Calculated properties

r2SCAN on HSE06 geometries gives the lithium-lithium pair (Li_Mg–Li_Mg) in MgO (charge 0, spin 1, about D2h symmetry, nucleus: Mg with 6 O at 2.04 to 2.12 Å, 2.1 Å from the atom with the most spin, mean of 4 alike) (remark: HSE06, which gave the structure, may spread the hole too far; the isotropic part lacks core polarization) a ²⁵Mg isotropic hyperfine coupling constant of 1.62 MHz and an anisotropic ²⁵Mg hyperfine coupling constant b (A∥ = a + 2b) of -0.23 MHz.